{"compound": "PdGeTe₄", "space_group": "#10", "method": "r2SCAN+rVV10", "D_calc [g/cm³]": 7.45, "energy above the convex hull of competing phases [meV/atom]": 22, "atomization energy per atom [eV atom⁻¹]": 3.24, "D(E_F) [per eV per atom]": 0.42}